1. orthorhombic Sc6Cu2Au [Immm]: r²SCAN electrons per atom (filled shells, Sc 3d) 1.9, band centre from the Fermi level (filled shells, Sc 3d) -1.30 eV, electrons per atom (filled shells, Cu 3d) 9.7, band centre from the Fermi level (filled shells, Cu 3d) -3.61 eV, electrons per atom (filled shells, Au 5d) 9.5, band centre from the Fermi level (filled shells, Au 5d) -5.14 eV
2. monoclinic Na2CrHf2Te6 [C2/m]: r2SCAN+rVV10 net moment 0.36 μB per atom
3. orthorhombic SrCaPdGa [Amm2]: r²SCAN shear modulus 16.3 GPa, Young's modulus 42.1 GPa, Poisson ratio 0.30, density 4.56 g/cm³, hydrostatic bulk modulus 33.9 GPa, universal anisotropy index 0.39
4. monoclinic SrCaY2S4 [P2/m]: r²SCAN daylight through a 10 nm film 89 %, width of hyperbolic range 0.00 eV, mean interband ε2 from 800 to 2500 nm 3.3
5. orthorhombic La2InGe2 [Pbam]: r²SCAN volume 26.6 Å³ per atom
6. tetragonal FeNi2RhN [P4/mmm]: r²SCAN electrons per atom (filled shells, N 2p) 4.4, band centre from the Fermi level (filled shells, N 2p) -6.51 eV
7. C10H17N3O5S [P21]: r2SCAN+rVV10 energy above hull 177 meV/atom, cohesive energy 4.51 eV/atom, density 1.55 g/cm³
8. triclinic Co3Ta4Se12 [P-1]: r2SCAN+rVV10 net moment 0.05 μB per atom
9. Ge2MoF8 [P-1]: r2SCAN+U+rVV10 electron mass (at 4° from [110]) 5.3 m_e, electron mass (at 7° from the normal to the ab plane) 8.6 m_e, electron mass (at 6° from [1−10]) 30 m_e
10. La3OsO7 [Cmcm]: r²SCAN elastic constant (C11) 265 GPa, elastic constant (C12) 103 GPa, elastic constant (C13) 114 GPa, elastic constant (C22) 164 GPa, elastic constant (C23) 45.7 GPa, elastic constant (C33) 261 GPa
11. orthorhombic Ag6InO8(NO3) [Fmm2]: HSE computed band gap 0.00 eV
12. monoclinic CaSiO3 [C2/m]: r²SCAN distance to the next valence band 0.01 eV
13. hexagonal ZrNiAs [P-6m2]: r²SCAN mean interband ε2 from 800 to 2500 nm 14
14. trigonal MoNiP8 [P-31c]: r²SCAN states at the Fermi level 0.14 per eV per atom
15. monoclinic CsAs3O8 [C2/c]: r2SCAN + spin-orbit coupling valence spin splitting 0.00 meV, valence spin splitting coefficient α 0.00 eV Å, conduction spin splitting 0.00 meV, conduction spin splitting coefficient α 0.00 eV Å
16. monoclinic IrPt3Sn4 [P2/m]: r²SCAN width of hyperbolic range 0.07 eV, mean interband ε2 from 800 to 2500 nm 17